{"formula": "missing N atom near the interface of a Si₄O₅N₂ film on Si(001)", "case": "within a-Si₄O₅N₂, 1.9 Å beyond interface 2, first shell of 3 Si", "xc": "r2SCAN", "remark": "one site in one model; shallow levels aren't counted; the defect moves or rebonds away from this site", "most stable charge state over the full Si bandgap [e]": 1}
{"formula": "interstitial hydrogen near the interfaces of a HfO₂/SiO₂ bilayer dielectric on Si(110)", "case": "2.3 Å into the amorphous HfO2 from interface 3, the second interface of SiO2 with HfO2, bonded to 1 O at charge +1, bonded to 3 Hf at charge -1", "xc": "HSE06", "remark": "one site in one model; shallow levels aren't counted; its depth differs with its charge", "most stable charge state over the full Si bandgap [e]": 1}
{"formula": "N DB with two Si back bonds near the Si₃N₄/(111) Si interface", "case": "3.1 Å from interface 2 on the amorphous Si₃N₄ side", "xc": "HSE06", "remark": "one site in one model; shallow levels aren't counted", "most stable charge state over the full Si bandgap [e]": -1}
{"formula": "a regular Si-Si bond with added H and OH near the interface of SiO2 on Si(001) (model 2)", "case": "1.9 Å into the Si from interface 1", "xc": "r2SCAN", "remark": "one site in one model; shallow levels aren't counted; a lower structure may be missing", "most stable charge state over the full Si bandgap [e]": 0.00}